Formula; Symmetry; System; Method; Remark; E_form [eV]
In5AlP6; P-4m2; neutral indium vacancy (VIn) (site 3 of 3), relative to the pure elements, supercell of 24 atoms; PBE+rVV10L; doubtful: it includes the strain energy of another functional's geometry; 4.29